We ran G0W0@ωB97X-D3(BJ)//ωB97X-D3(BJ) on gaseous CBrI3 (name: bromotriiodomethane) (remark: not checked against measurements) and found that its vertical ionization energy from occupied level 9 (counted from the HOMO, degenerate levels as one) is 21.7 eV, its vertical ionization energy from occupied level 10 (counted from the HOMO, degenerate levels as one) is 23.4 eV and its vertical ionization energy from occupied level 11 (counted from the HOMO, degenerate levels as one) is 26.2 eV.